Mo₂ReTc (P4₂/mmc); GGA-PBEsol; ω_log: 15.0 meV; London penetration depth λL in the clean limit: 54 nm; clean-limit coherence length: 12 nm; spread of SC gap Δ(k) over the FS: 28 %; product λ⟨ω²⟩ of EPC constant and mean square phonon frequency: 413 meV²
rock-salt lutetium monoselenide; GGA-PBEsol; ω_log: 7.2 meV; London penetration depth λL in the clean limit: 41 nm; clean-limit coherence length: 123 nm; spread of SC gap Δ(k) over the FS: 69 %; product λ⟨ω²⟩ of EPC constant and mean square phonon frequency: 96 meV²
trigonal iridium ditelluride; GGA-PBEsol; ω_log: 9.9 meV; London penetration depth λL in the clean limit: 51 nm; clean-limit coherence length: 132 nm; spread of SC gap Δ(k) over the FS: 37 %; product λ⟨ω²⟩ of EPC constant and mean square phonon frequency: 124 meV²
cubic titanium trialuminide; r²SCAN; ω_log: 28.7 meV; r2SCAN-calculated λ × mean-squared phonon energy: 323 meV²
YGe3 (Cmcm); GGA-PBEsol; ω_log: 13.5 meV; London penetration depth λL in the clean limit: 47 nm; clean-limit coherence length: 411 nm; spread of SC gap Δ(k) over the FS: 81 %; product λ⟨ω²⟩ of EPC constant and mean square phonon frequency: 138 meV²
MoCu2Ga4 (I4/mmm); GGA-PBEsol; ω_log: 14.8 meV; London penetration depth λL in the clean limit: 47 nm; clean-limit coherence length: 3868 nm; product λ⟨ω²⟩ of EPC constant and mean square phonon frequency: 121 meV²
AgHf₂Nb₄ (I4/mmm); GGA-PBEsol; ω_log: 13.2 meV; London penetration depth λL in the clean limit: 55 nm; clean-limit coherence length: 37 nm; spread of SC gap Δ(k) over the FS: 48 %; product λ⟨ω²⟩ of EPC constant and mean square phonon frequency: 248 meV²
Ba₃Pd (P3̄m1); GGA-PBEsol; ω_log: 5.4 meV; product λ⟨ω²⟩ of EPC constant and mean square phonon frequency: 7 meV²
BaMo2P2 (Immm); GGA-PBEsol; ω_log: 17.9 meV; product λ⟨ω²⟩ of EPC constant and mean square phonon frequency: 160 meV²
Pd₅Th (Cmmm); GGA-PBEsol; ω_log: 12.4 meV; product λ⟨ω²⟩ of EPC constant and mean square phonon frequency: 24 meV²
RuCu2Be3 (P-3m1); GGA-PBEsol; ω_log: 21.3 meV; London penetration depth λL in the clean limit: 43 nm; clean-limit coherence length: 269 nm; spread of SC gap Δ(k) over the FS: 43 %; product λ⟨ω²⟩ of EPC constant and mean square phonon frequency: 553 meV²
B₂NbZr (Amm2); GGA-PBEsol; ω_log: 33.7 meV; product λ⟨ω²⟩ of EPC constant and mean square phonon frequency: 575 meV²
AsGe₂Li₃Sc₃ (P6̄2m); GGA-PBEsol; ω_log: 14.8 meV; London penetration depth λL in the clean limit: 117 nm; clean-limit coherence length: 28 nm; spread of SC gap Δ(k) over the FS: 50 %; product λ⟨ω²⟩ of EPC constant and mean square phonon frequency: 337 meV²
PdCuH (P4/mmm); r²SCAN; ω_log: 36.5 meV; defect-free London length λL with the r2SCAN functional: 38 nm; coherence length ξ of the defect-free superconductor calculated with the r2SCAN functional: 1559 nm; superconducting gap variation over the Fermi surface (r2SCAN): 163 %; r2SCAN-calculated λ × mean-squared phonon energy: 1278 meV²
BaGa₂Rh₃ (P6/mmm); GGA-PBEsol; ω_log: 11.1 meV; London penetration depth λL in the clean limit: 46 nm; clean-limit coherence length: 1765 nm; spread of SC gap Δ(k) over the FS: 168 %; product λ⟨ω²⟩ of EPC constant and mean square phonon frequency: 79 meV²
Re3B2 (P-3m1); GGA-PBEsol; ω_log: 17.3 meV; London penetration depth λL in the clean limit: 43 nm; clean-limit coherence length: 92 nm; spread of SC gap Δ(k) over the FS: 34 %; product λ⟨ω²⟩ of EPC constant and mean square phonon frequency: 481 meV²
Pb₂Rh (Fm3̄m); GGA-PBEsol; ω_log: 9.2 meV; London penetration depth λL in the clean limit: 42 nm; clean-limit coherence length: 1277 nm; product λ⟨ω²⟩ of EPC constant and mean square phonon frequency: 56 meV²
GeLaOZn (P4/nmm); GGA-PBEsol; ω_log: 9.3 meV; London penetration depth λL in the clean limit: 65 nm; clean-limit coherence length: 275 nm; spread of SC gap Δ(k) over the FS: 35 %; product λ⟨ω²⟩ of EPC constant and mean square phonon frequency: 128 meV²
AsLiSiTi (P4/nmm); GGA-PBEsol; ω_log: 27.8 meV; product λ⟨ω²⟩ of EPC constant and mean square phonon frequency: 245 meV²
AuPtRa₂ (Amm2); GGA-PBEsol; ω_log: 6.4 meV; product λ⟨ω²⟩ of EPC constant and mean square phonon frequency: 13 meV²
GeHSc (Cmcm); GGA-PBEsol; ω_log: 27.9 meV; London penetration depth λL in the clean limit: 63 nm; clean-limit coherence length: 1658 nm; product λ⟨ω²⟩ of EPC constant and mean square phonon frequency: 1012 meV²
PRhY (P6₃/mmc); GGA-PBEsol; ω_log: 14.0 meV; London penetration depth λL in the clean limit: 53 nm; clean-limit coherence length: 47 nm; spread of SC gap Δ(k) over the FS: 27 %; product λ⟨ω²⟩ of EPC constant and mean square phonon frequency: 263 meV²
HMo (P6₃/mmc); r²SCAN; ω_log: 23.8 meV; defect-free London length λL with the r2SCAN functional: 50 nm; coherence length ξ of the defect-free superconductor calculated with the r2SCAN functional: 132 nm; superconducting gap variation over the Fermi surface (r2SCAN): 30 %; r2SCAN-calculated λ × mean-squared phonon energy: 915 meV²
Si₂SrZn (Cmcm); GGA-PBEsol; ω_log: 15.6 meV; London penetration depth λL in the clean limit: 59 nm; clean-limit coherence length: 714 nm; spread of SC gap Δ(k) over the FS: 99 %; product λ⟨ω²⟩ of EPC constant and mean square phonon frequency: 240 meV²
H₂PdZr₂ (I4/mmm); GGA-PBEsol; ω_log: 12.6 meV; London penetration depth λL in the clean limit: 51 nm; clean-limit coherence length: 173 nm; spread of SC gap Δ(k) over the FS: 47 %; product λ⟨ω²⟩ of EPC constant and mean square phonon frequency: 902 meV²
KTl2 (Imma); GGA-PBEsol; ω_log: 4.6 meV; London penetration depth λL in the clean limit: 88 nm; clean-limit coherence length: 92 nm; spread of SC gap Δ(k) over the FS: 23 %; product λ⟨ω²⟩ of EPC constant and mean square phonon frequency: 39 meV²
CdPbSbTa (P4/nmm); GGA-PBEsol; ω_log: 8.2 meV; London penetration depth λL in the clean limit: 53 nm; clean-limit coherence length: 351 nm; spread of SC gap Δ(k) over the FS: 98 %; product λ⟨ω²⟩ of EPC constant and mean square phonon frequency: 74 meV²
Zr3CdAl (Cmmm); GGA-PBEsol; ω_log: 14.1 meV; London penetration depth λL in the clean limit: 85 nm; clean-limit coherence length: 165 nm; spread of SC gap Δ(k) over the FS: 75 %; product λ⟨ω²⟩ of EPC constant and mean square phonon frequency: 156 meV²
Ir₂P (diiridium phosphide) (Fm3̄m); GGA-PBEsol; ω_log: 14.3 meV; product λ⟨ω²⟩ of EPC constant and mean square phonon frequency: 126 meV²
P₂SrTc₂ (I4/mmm); GGA-PBEsol; ω_log: 17.1 meV; London penetration depth λL in the clean limit: 58 nm; clean-limit coherence length: 101 nm; spread of SC gap Δ(k) over the FS: 92 %; product λ⟨ω²⟩ of EPC constant and mean square phonon frequency: 388 meV²
NaCaPt2P2 (Imm2); GGA-PBEsol; ω_log: 12.6 meV; London penetration depth λL in the clean limit: 66 nm; clean-limit coherence length: 72 nm; spread of SC gap Δ(k) over the FS: 25 %; product λ⟨ω²⟩ of EPC constant and mean square phonon frequency: 268 meV²
AgPd₂Ra₂ (Immm); GGA-PBEsol; ω_log: 6.4 meV; product λ⟨ω²⟩ of EPC constant and mean square phonon frequency: 18 meV²